First-principles data

Q: What does r2SCAN+rVV10//rev-vdW-DF2 give for the reaction Cu(P(CH3)3)(acac)(g) + 7/2 O3(g) → Cu(s) + CH3C(O)CHCO(g) + P(CH3)3(g) + CO2(g) + 7/2 O2(g) + 3/2 H2O(g) (acac: acetylacetonate) (remark: this method missed its lab check, putting depositions too far uphill)?
A: The reaction energy (electronic) is -11.99 eV, the ΔG at 200 °C with each gas at 1 bar is -14.57 eV, the ΔG at 300 °C with each gas at 1 bar is -15.09 eV and the ΔG at 400 °C with each gas at 1 bar is -15.60 eV.

Q: What does rev-vdW-DF2 give for the reaction Mo2N(s) + MoBr4(g) → 2 MoBr2(s) + MoN(s) (remark: this method missed its lab check, putting depositions too far uphill)?
A: The reaction energy (electronic) is -2.63 eV, the ΔG at 200 °C with each gas at 1 bar is -1.35 eV, the ΔG at 300 °C with each gas at 1 bar is -1.10 eV and the ΔG at 400 °C with each gas at 1 bar is -0.85 eV.

Q: What does r2SCAN+rVV10//rev-vdW-DF2 give for the reaction 2 MoO2F2(g) + 3/2 CH3CH2I(g) → Mo(s) + MoOF4(g) + 3 CO(g) + 3 H2(g) + 3/2 HI(g) (remark: this method missed its lab check, putting depositions too far uphill)?
A: The reaction energy (electronic) is 6.36 eV, the ΔG at 200 °C with each gas at 1 bar is 2.44 eV, the ΔG at 300 °C with each gas at 1 bar is 1.80 eV and the ΔG at 400 °C with each gas at 1 bar is 1.16 eV.

Q: What does rev-vdW-DF2 give for the reaction Rh(CH2CHCH2)3(g) + Al(CH3)3(g) → RhAl(s) + 5/2 CH3CHCH2(g) + 9/4 C2H4(g) (remark: this method missed its lab check, putting depositions too far uphill)?
A: The reaction energy (electronic) is -2.21 eV, the ΔG at 200 °C with each gas at 1 bar is -4.17 eV, the ΔG at 300 °C with each gas at 1 bar is -4.56 eV and the ΔG at 400 °C with each gas at 1 bar is -4.95 eV.

Task: estimate the r2SCAN+rVV10//rev-vdW-DF2 result for the gas-to-solid reaction Mo(N(CH3)2)4(g) + 4 Si2Cl6(g) → MoSi2(s) + 6 SiCl4(g) + 4 CH3NCH2(g) + 2 H2(g) (remark: this method missed its lab check, putting depositions too far uphill).
Answer: reaction energy (electronic) 1.62 eV, ΔG at 200 °C with each gas at 1 bar -3.59 eV, ΔG at 300 °C with each gas at 1 bar -4.50 eV and ΔG at 400 °C with each gas at 1 bar -5.40 eV

Q: What does RPBE//rev-vdW-DF2 give for the reaction 3 WO2Cl2(g) + 4 CO(g) → W(s) + 2 WOCl3(g) + 4 CO2(g) (remark: this method missed its lab check, putting depositions too far uphill)?
A: The reaction energy (electronic) is -0.66 eV, the ΔG at 200 °C with each gas at 1 bar is 0.47 eV, the ΔG at 300 °C with each gas at 1 bar is 0.65 eV and the ΔG at 400 °C with each gas at 1 bar is 0.83 eV.

Q: What does optB88-vdW//rev-vdW-DF2 give for the reaction ScCp3(g) + 9/2 SiH2I2(g) → ScSi(s) + 7/2 SiI2(g) + 15/2 C2H2(g) + 9/2 H2(g) + 2 I(g) (remark: this method missed its lab check, putting depositions too far uphill)?
A: The reaction energy (electronic) is 24.76 eV, the ΔG at 200 °C with each gas at 1 bar is 15.31 eV, the ΔG at 300 °C with each gas at 1 bar is 13.54 eV and the ΔG at 400 °C with each gas at 1 bar is 11.76 eV.

Q: What does optB88-vdW//rev-vdW-DF2 give for the reaction 92/5 Ti5Si3(s) + Ti(N(CH3)2)4(g) → 69/5 Ti5Si4(s) + 12 TiH2(s) + 8 TiC(s) + 4 TiN(s) (remark: this method missed its lab check, putting depositions too far uphill)?
A: The reaction energy (electronic) is -30.04 eV, the ΔG at 200 °C with each gas at 1 bar is -28.72 eV, the ΔG at 300 °C with each gas at 1 bar is -28.04 eV and the ΔG at 400 °C with each gas at 1 bar is -27.35 eV.